DFT results

(10$\bar{1}$0)-oriented MgZn2-type YRe$_2$ surface, 9.4 Å film by PET-MAD-S 1.6 (machine-learned potential) -> surface energy per unit area 2.26 J m⁻²
(10$\bar{1}$0)-oriented TaCu surface in R$\bar{3}$m, 4.0 Å film by PET-OMAD-S (machine-learned potential) -> surface energy per unit area 2.15 J m⁻²
(110)-oriented OsRhAl$_2$ surface in Fm$\bar{3}$m, 4.2 Å film by r2SCAN+SOC (remark: doubtful: it includes the strain energy of another functional's geometry) -> surface energy per unit area 2.60 J m⁻²
MgZn2S3 in Cm, (010) surface, 11.5 Å film by DFT-PBE (remark: doubtful: it includes the strain energy of another functional's geometry) -> surface energy per unit area 0.48 J m⁻²
(100)-oriented NiPb$_3$P$_4$ surface in I$\bar{4}$2m, 5.9 Å film by MACE-MPA-0 (machine-learned potential) -> surface energy per unit area 0.07 J m⁻²
(001)-oriented ZrNi$_4$As$_2$ surface in P4$_2$/mnm, 9.3 Å film by DFT-PBE (remark: doubtful: it includes the strain energy of another functional's geometry) -> surface energy per unit area 1.55 J m⁻²
InGa4Sb5 in R3m, (11-20) surface, 4.5 Å film by PET-OMAD-S+D3(BJ) (machine-learned potential) -> surface energy per unit area 0.66 J m⁻²
(110)-oriented MnCoNi$_2$ surface in Pmmm, 4.1 Å film by MEAM (force field) (remark: not the ground state) -> surface energy per unit area 1.59 J m⁻²
WMo2 in Fmmm, (100) surface, 6.3 Å film by DFT-PBE (remark: doubtful: it includes the strain energy of another functional's geometry) -> surface energy per unit area 3.47 J m⁻²
β-SbO2 in C2/c, (110) surface, 7.9 Å film by PBE+D3(BJ) (remark: doubtful: it includes the strain energy of another functional's geometry) -> surface energy per unit area 1.32 J m⁻²
(100)-oriented rutile RhO$_2$ surface, 8.9 Å film by DFT-PBEsol -> surface energy per unit area 1.78 J m⁻²
(001)-oriented orthorhombic PdGe surface, 6.2 Å film by SevenNet-0 (machine-learned potential) (remark: doubtful) -> surface energy per unit area 0.71 J m⁻²